Compound  Space group  Case  Functional  Remark  Electron band mass [m₀]  experimental value
HfTiO₄  P-42₁m  biaxially strained by +1% in the (001) plane, cell otherwise fixed  PBEsol  doubtful  3.17  -
Pb₂ZrTiO₆  Fm-3m  -  r²SCAN+rVV10  -  0.77  -
BaCrO4  I41/a  -1% uniaxial strain along [100]  r2SCAN  -  3.30  -
Cs2NaLi2Br5  P1  +3% uniaxial strain along [100], other dimensions held  PBEsol  -  0.37  -
LiAg₂TaSe₄  I-4  -  r2SCAN  doubtful  0.80  -
BaAl₂Ga₂O₇  P6₃/m  at a pressure of 1.5 GPa  r²SCAN+rVV10+SOC  -  0.39  -
KNaMnH₆  P4₂/mmc  -  AM05  -  1.73  -
RbLiMoO₄  P31c  ε_biax = +1% in the (0001) plane  PBEsol  doubtful  4.55  -
A-type Y2O3  P-3m1  -3.6% uniaxial strain along [1-100]  mBJ  -  0.92  -
CAuClSe  Cmcm  -  r²SCAN+D3(BJ)  -  0.82  -
CaSn₂Te₃  P-3m1  ε_biax = -1% in the (0001) plane  GLLB-SC  -  0.19  -
Cd4S2SeTe  P-4m2  -  r2SCAN  -  0.11  -
NiAs-type BeSe  -  -  r2SCAN  -  0.38  -
Sc₂ZnGeO₅  P3m1  -  r²SCAN+rVV10  -  0.52  -
Cs2KRhF6  Fm-3m  -  MS2  -  2.21  -
RbKS  Pnma  -  HSE06  -  0.31  -
C₁₀H₁₀Cl₂HgN₆O₂  P-1  -  LDA  doubtful  6.87  -
Rb₂TaNbO₆  Imm2  applied [010]–[100] shear of +3.38%  TASK  -  0.62  -
PdS2Br6  P-1  -  r²SCAN+D3(BJ)  doubtful  1.37  -
delafossite CuScO₂  R-3m  -  HSE06  -  0.67  -
Ca₃MgMo₄O₁₆  C2  -  r2SCAN  doubtful  5.02  -
Sn₂SSe₃  C2/m  ordered C2/m structure with 46% unlike-atom pairs  r²SCAN+D3(BJ)-ATM  -  0.56  -
MgIn₂SiN₄  I-42m  biaxially strained by +2.4% in the (001) plane, cell otherwise fixed  PBEsol  -  0.16  -
Rb₂ZnSnTe₄  I-42m  uniaxially strained by -0.5% along [001]  r2SCAN  -  0.36  -
C₁₅H₇Cl₂N₄O₂  P2₁/c  -  OFR2  -  1.06  -
rock-salt ZnO  Fm-3m  -1% uniaxial strain along [111]  r2SCAN  -  0.22  unstrained ZnO (phase not stated): electron mass = 0.24 m_e (single crystal, bare mass, above LO phonon frequency, Faraday effect)
CsSnPBr6  P312  -  TM  -  0.65  -
CsRbNaAs  P6₃mc  at a pressure of 2 GPa  r²SCAN+D3(BJ)-ATM  -  0.19  -
HgN₆  P2₁/c  ε_biax = -0.75% in the (100) plane  rev-vdW-DF2  doubtful  6.83  -
H2InCl5  P1  -  HSE06+D3  -  0.80  -
Cd₅SeTe₄  I-4  applied [110]–[001] shear of +4.5%  PBEsol  -  0.05  -
Yb2O2S  P-3m1  at 12 GPa  r²SCAN+rVV10  -  0.64  -